Computed values

At the PBE0-D3(BJ)/SMD//B3LYP-D4 level, Ge–Si bond cleavage in Ge(SiH3)(OH)2-SiH3 (a cluster model of SiGe) by HF in aqueous solution (plus 3 explicit H2O, etchant conc. 1 M, proceeding associatively) (remark: this method missed its lab check) shows a Gibbs free energy of association of the separated reactants into the reactant complex at 25 °C of 10.7 kJ mol⁻¹, a relative free energy ΔG of the adduct IM1 at 25 °C (separated reactants taken as zero) of 53.8 kJ mol⁻¹, a relative free energy of TS2 at 25 °C (Ge-Si cleavage, separated reactants taken as zero) of 145.5 kJ mol⁻¹, a ΔG(separated reactants → Int2) at 25 °C, with the bond cleaved and a new substituent on the central atom of 137.2 kJ mol⁻¹ and a relative Gibbs energy of the post-reaction complex (25 °C, separated reactants as zero) of -6.1 kJ mol⁻¹.
At the HSE06 on r²SCAN geometries level, a Zn atom (bonded to 4 O at 1.89 to 2.27 Å) in underdense amorphous InGaZnO4 of density 5.24 g/cm³ (defect-free quenched configuration #7) (remark: such values missed their lab check; a learned potential made the glass) shows a ⁶⁷Zn NMR quadrupolar coupling parameter C_Q of 36.7 MHz.
At the r²SCAN+rVV10 level, the reaction MoCl5 → MoCl4* + Cl* on a-SiO2 (4.1 OH/nm²) (in-plane cell area 1.45 nm²) (remark: one patch of a glass that a learned potential made; the slab has a lower form) shows a d_TS(Cl–Si) of the bond formed in the reaction of 2.42 Å, a d_TS(Si–O) of the bond cleaved in the reaction of 2.16 Å and a lower limit of the transition-state imaginary frequency of 167 1/cm.
According to rev-vdW-DF2//r²SCAN+rVV10, the reaction O-H* + Hf(MeCp)2Me2 → O-Hf(MeCp)2Me* + CH4 (Hf(MeCp)2Me2 = dimethylbis(methylcyclopentadienyl)hafnium) at a full inhibitor layer of aniline (bound by aniline + OH* → C6H6N* + H2O; 4.2 per nm²), less one molecule per cell, on a-HfO2 (6.7 OH/nm²) (in-plane cell area 1.19 nm²) (remark: not checked against measurements; a surface atom is drawn up, over an unknown barrier; an unconfirmed saddle; one patch of a glass that a learned potential made) has an E_TS relative to the separated reactants of 1.44 eV, an E_a from the adsorbed state of 2.16 eV and a shift of the transition-state energy by the inhibitor, inhibited less uninhibited surface, each at its best site of 1.73 eV.
According to harmonic transition-state theory on r²SCAN+rVV10//rev-vdW-DF2, the reaction Ru(C2H5)Cp(CO)2* → Ru(cyclo[CCHCHCHCH])(C2H5)(CO)2* + H* on Ru(0001) precovered with 3.8 NH per nm² (slab cell with a surface area of 1.59 nm²) (remark: the same calculation in rev-vdW-DF2 missed its lab check on clean surfaces' barriers; the barrier may be too high, as the path starts above the reactants' lowest state; may be too fast, as any rise to the separated fragments isn't counted) has a log10(k_f/s⁻¹) at 200 °C of 9.4, a log10(k_f/s⁻¹) at 300 °C of 10.0, a log10(k_f/s⁻¹) at 400 °C of 10.4 and a log10 of the probability of reaction per impinging gas molecule at 300 °C, provided the layer does not block it of 0.0.
At the rev-vdW-DF2 on r²SCAN+rVV10 geometries level, the reaction Al-O + H2O → Al-OH + H-O of one molecule with one Al-O bond in glassy MgAl2O4 (one typical site, d(Al–O) = 1.91 Å, ∠Al–O–X = 91°, 95° and 166° to this bond, attacked Al coordination 6 O, leaving O coordination 3 Al + 1 Mg) (remark: barely checked against measurements; a learned potential made the glass; other bonds change too; probably about 0.2 eV too low, to judge by coupled cluster on molecules; the search is unsure in glasses with a metal) shows a relative TS energy ΔE_TS (w.r.t. the gas-phase reactant and guest-free glass) of 2.19 eV.
According to r²SCAN + T-matrix and Boltzmann transport, N at a substitutional site in c-silicon (1×10²⁰ cm⁻³ neutral defects, each with 1 unpaired electron and nitrogen relaxed off-center) (remark: this method missed its lab check; leaves out scattering by the defect's spin or reorientation) has a relative decrease in lattice thermal conductivity κ_L at room temperature of 46 % and a 300 K thermal resistivity rise due to defects of 5.2 m K/kW.
According to ωB97X-D3(BJ), the gas-phase ligand exchange Ti(N(CH3)2)4 + Al(CH3)3 → Ti(N(CH3)2)3(CH3) + Al(N(CH3)2)(CH3)2 has a length of the reacting Ti–N bond in the first reactant of 1.90 Å, a Mayer bond order of the reacting Ti-N bond in the first reactant of 0.96, a net charge on the Ti atom in reactant 1 by Hirshfeld partitioning of 0.51 e, a d(Al–C) of the reacting bond in the second reactant of 1.96 Å, a BO_Mayer(Al–C) of the reacting bond in reactant 2 of 1.05 and a Hirshfeld partial charge on the Al atom of the second reactant of 0.59 e.